Calculated properties

## lanthanum aluminum oxide La<sub>3</sub>AlO<sub>6</sub> (Cmc2<sub>1</sub>, no. 36)
the Bethe-Salpeter equation for an X-ray absorption spectrum (on r2SCAN's bands) results
remark: at one of O's 4 sites
BSE absorption cross-section at the first O K-edge peak: 1.81 Mb

## Ba2ZnO3 (C2/c)
the Bethe-Salpeter equation for an X-ray absorption spectrum (on r2SCAN's bands) results
remark: at one of O's 4 sites
BSE absorption cross-section at the first O K-edge peak: 1.75 Mb

## monocalcium arsenate (P-1, no. 2), element: O, site: O2
the Bethe-Salpeter equation for an X-ray absorption spectrum (on r2SCAN's bands) results
BSE absorption cross-section at the first O K-edge peak: 2.36 Mb

## calcite-type aluminium orthoborate
the Bethe-Salpeter equation for an X-ray absorption spectrum (on r2SCAN's bands) results
BSE absorption cross-section at the first O K-edge peak: 0.98 Mb

## ferroelectric LiTaO3 (R3c)
the Bethe-Salpeter equation for an X-ray absorption spectrum (on r2SCAN's bands) results
BSE absorption cross-section at the first O K-edge peak: 1.81 Mb

## calcite (calcium carbonate)
the Bethe-Salpeter equation for an X-ray absorption spectrum (on r2SCAN's bands) results
BSE absorption cross-section at the first O K-edge peak: 1.87 Mb

## tantalum tungsten oxide Ta<sub>2</sub>W<sub>2</sub>O<sub>11</sub> (R-3m, no. 166)
the Bethe-Salpeter equation for an X-ray absorption spectrum (on r2SCAN's bands) results
remark: at one of O's 3 sites
BSE absorption cross-section at the first O K-edge peak: 1.67 Mb

## beta-divanadium pentoxide (P2<sub>1</sub>/m, no. 11), element: O, site: O4
the Bethe-Salpeter equation for an X-ray absorption spectrum (on r2SCAN's bands) results
BSE absorption cross-section at the first O K-edge peak: 4.54 Mb

## zinc beryllium oxide ZnBeO<sub>2</sub> (Pna2<sub>1</sub>, no. 33)
the Bethe-Salpeter equation for an X-ray absorption spectrum (on r2SCAN's bands) results
remark: at one of O's 2 sites
BSE absorption cross-section at the first O K-edge peak: 1.19 Mb

## LuYO<sub>4</sub> (Cm, no. 8), element: O, site: O3
the Bethe-Salpeter equation for an X-ray absorption spectrum (on r2SCAN's bands) results
remark: at one of O's 4 sites
BSE absorption cross-section at the first O K-edge peak: 5.45 Mb

## holmium oxysulfate (C2/c, no. 15)
the Bethe-Salpeter equation for an X-ray absorption spectrum (on r2SCAN's bands) results
remark: at one of O's 3 sites
BSE absorption cross-section at the first O K-edge peak: 2.58 Mb

## Ca3V2O8 (C2/m)
the Bethe-Salpeter equation for an X-ray absorption spectrum (on r2SCAN's bands) results
remark: at one of O's 3 sites
BSE absorption cross-section at the first O K-edge peak: 1.93 Mb

## Ba<sub>3</sub>Te<sub>2</sub>O<sub>9</sub> (P6<sub>3</sub>/mmc, no. 194), element: O, site: O1
the Bethe-Salpeter equation for an X-ray absorption spectrum (on r2SCAN's bands) results
remark: at one of O's 2 sites
BSE absorption cross-section at the first O K-edge peak: 3.19 Mb

## trirutile zinc tantalate
the Bethe-Salpeter equation for an X-ray absorption spectrum (on r2SCAN's bands) results
remark: at one of O's 2 sites
BSE absorption cross-section at the first O K-edge peak: 1.94 Mb

## Rb<sub>2</sub>PO<sub>3</sub> (C2/m, no. 12)
the Bethe-Salpeter equation for an X-ray absorption spectrum (on r2SCAN's bands) results
remark: at one of O's 2 sites
BSE absorption cross-section at the first O K-edge peak: 2.84 Mb

## ErBi2O4I (P4/mmm)
the Bethe-Salpeter equation for an X-ray absorption spectrum (on r2SCAN's bands) results
BSE absorption cross-section at the first O K-edge peak: 2.21 Mb